{"compound": "trigonal Ga2Sc4N3P3", "space_group": "P3m1, #156", "method": "r²SCAN", "density [g/cm³]": 3.499, "mean distance to the nearest neighbour [Å]": 2.201, "lattice constant a [Å]": 3.706, "lattice constant c [Å]": 18.12, "mean distance from the Sc site to its first shell of neighbours [Å]": 2.253}
{"compound": "Y2CF2", "space_group": "P-3m1", "method": "GGA-PBEsol", "elastic constant C33 [GPa]": 157.1, "elastic constant C44 [GPa]": 84.92, "Poisson's ratio (Hill average)": 0.250, "longitudinal speed of sound in a polycrystal [km/s]": 6.425, "transverse speed of sound in a polycrystal [km/s]": 3.709, "elastic Debye temperature [K]": 503.8}
{"compound": "tetragonal VCo2Ga intermetallic", "space_group": "P4/mmm, #123", "system": "P4/mmm configuration, 33% heteroatomic pairs", "method": "GGA-PBEsol", "density [g/cm³]": 8.537, "mean distance to the nearest neighbour [Å]": 2.455}
{"compound": "orthorhombic NaHCl2", "space_group": "Pnnm, #58", "system": "+4.5% [010] uniaxial strain", "method": "evGW0@r2SCAN", "calculated band gap [eV]": 8.87}
{"compound": "Mg2Zn3S4Te", "space_group": "R3m", "method": "PET-OMAD-S (machine-learned potential)", "lowest optical phonon at the zone centre (negative if imaginary) [cm⁻¹]": 29.52}
{"compound": "monoclinic tantalum niobium oxide (TaNbO5)", "space_group": "Pm, #6", "system": "ε_biax = +2.4% in the (001) plane, all other strains zero", "method": "r²SCAN", "calculated smallest direct gap [eV]": 2.453}
{"compound": "monoclinic strontium oxide (SrO2)", "space_group": "C2/c, #15", "system": "+1.5% shear, axes [010] and [001]", "method": "HSE", "remark": "doubtful: the differences between the cells may be largely numerical noise or rounding", "mean electron mass [m_e]": 0.91}
{"compound": "cubic Ag", "space_group": "Im-3m, #229", "system": "+3.6% [001] uniaxial strain", "method": "LDA", "calculated band gap [eV]": 0.00, "measured": "unstrained Ag (Fm-3m): band gap = 0 eV (a metal, no gap)"}
{"compound": "monoclinic AgAlSiS4", "space_group": "C2, #5", "method": "HSE", "volume [Å³/atom]": 22.2}
{"compound": "TaNbW2Co8", "space_group": "P3m1", "system": "-4.5% uniaxial strain along [1-100]", "method": "GGA-PBEsol", "density of states within about 0.4 eV of the Fermi level [states/eV per atom]": 1.429, "energy relative to the unstrained cell [meV/atom]": 32.52, "uniaxial stress, positive in tension [GPa]": -19.21}
{"compound": "monoclinic nickel sulfide (Ni3S)", "space_group": "C2/m, #12", "system": "under an applied pressure of 15 GPa", "method": "r²SCAN", "lattice constant a [Å]": 7.731, "lattice constant b [Å]": 3.395, "lattice constant c [Å]": 6.757, "density [g/cm³]": 7.989, "mean distance to the nearest neighbour [Å]": 2.161, "shortest distance from Ni to its first shell of neighbours [Å]": 2.135}
{"compound": "cubic BaTiO3", "space_group": "Pm-3m, #221", "system": "(001) plane strained biaxially by -0.8%", "method": "GGA-PBEsol", "energy relative to the unstrained cell [meV/atom]": 1.896, "mean in-plane stress, positive in tension [GPa]": -2.886}
{"compound": "rhombohedral Hf2V3Rh intermetallic", "space_group": "R-3m, #166", "system": "(0001) plane strained biaxially by -0.5%", "method": "r²SCAN", "lattice constant a [Å]": 5.107, "lattice constant c [Å]": 12.78, "density [g/cm³]": 10.58, "mean distance to the nearest neighbour [Å]": 2.707, "shortest distance from Hf to its first shell of neighbours [Å]": 2.996, "longest distance from Hf to its first shell of neighbours [Å]": 3.192}
{"compound": "tetragonal Ba2Fe2OSe2H2", "space_group": "I4/mmm, #139", "method": "HSE", "volume [Å³/atom]": 19.1}
{"compound": "Sc2TiSbO6", "space_group": "R3", "method": "LDA", "net moment [μB/atom]": 0.09}
{"compound": "GaSb", "space_group": "Pa-3", "method": "optPBE-vdW", "bulk modulus [GPa]": 41, "measured": "GaSb (zincblende, F-43m): bulk modulus = 56 GPa"}
{"compound": "La2ScGaO6", "space_group": "C2/m", "method": "r²SCAN", "energy of formation [eV/atom]": -3.40}
{"compound": "monoclinic barium tantalum oxide (BaTa2O6)", "space_group": "C2/m, #12", "method": "vdW-DF-C09", "calculated band gap [eV]": 3.88, "measured": "BaTa2O6 (orthorhombic): band gap = 4.1 eV"}
{"compound": "LaNiRuGe2", "space_group": "I-4m2", "method": "MACE-MPA-0 (machine-learned potential)", "elastic constant C44 [GPa]": 57.56, "Poisson's ratio (Hill average)": 0.286, "longitudinal speed of sound in a polycrystal [km/s]": 4.261, "transverse speed of sound in a polycrystal [km/s]": 2.331, "elastic Debye temperature [K]": 293.5}
{"compound": "cubic Zr6PtSn intermetallic", "space_group": "Pm-3, #200", "method": "AM05", "volume [Å³/atom]": 20.4}
{"compound": "orthorhombic MgRh4Ga3 intermetallic", "space_group": "Cmmm, #65", "method": "PET-OMAD-S (machine-learned potential)", "energy of formation [eV/atom]": -0.73}
{"compound": "monoclinic Ru3Ir3Co intermetallic", "space_group": "Cm, #8", "system": "FM configuration", "method": "BLYP", "density of states within about 0.4 eV of the Fermi level [states/eV per atom]": 1.191, "spin polarisation near the Fermi level [%]": -9.58, "largest spin moment on one atom [μB]": 1.658}
{"compound": "rhombohedral barium nickel oxide (Ba6Ni5O15)", "space_group": "R32, #155", "system": "(10-10) plane strained biaxially by +1%", "method": "HSE", "largest spin moment on one atom [μB]": 1.701}
{"compound": "Zr2ZnAl", "space_group": "Pmmm", "method": "r2SCAN+D3(BJ)-ATM+SOC", "calculated band gap [eV]": 0.00}
{"compound": "rhombohedral calcium zinc telluride (Ca4ZnTe5)", "space_group": "R-3m, #166", "method": "HSE", "calculated band gap [eV]": 1.62}
{"compound": "monoclinic ScCrW4 intermetallic", "space_group": "Cm, #8", "method": "HSE12", "volume [Å³/atom]": 15.8}
{"compound": "tetragonal Ti2Fe2Co2AlGa", "space_group": "P-4m2, #115", "method": "MACE-MPA-0 (machine-learned potential)", "volume [Å³/atom]": 12.3}
{"compound": "monoclinic KCN5O2", "space_group": "Cc, #9", "method": "GW (G₀W₀@PBE)", "calculated smallest direct gap [eV]": 6.359}
{"compound": "CsCl-type CsBr", "space_group": "Pm-3m, #221", "system": "(110) plane strained biaxially by -1.6%", "method": "DD-r2SCANH", "calculated band gap [eV]": 7.14, "measured": "unstrained CsBr (Pm-3m): band gap = 7.3 eV"}
{"compound": "monoclinic niobium phosphide (NbP2)", "space_group": "C2/m, #12", "method": "WC", "volume [Å³/atom]": 15.8}
{"compound": "cubic WCr4Al intermetallic", "space_group": "F-43m, #216", "method": "PBEsol+DMFT", "largest lasting moment of a d shell in the paramagnet [μB]": 0.147, "largest instantaneous moment of a d shell [μB]": 1.923, "mass enhancement of the quasiparticles": 1.208}
{"compound": "tetragonal SnGe4Se3Te2", "space_group": "I4mm, #107", "system": "(110) plane strained biaxially by +2%", "method": "HSEsol", "calculated band gap [eV]": 0.62}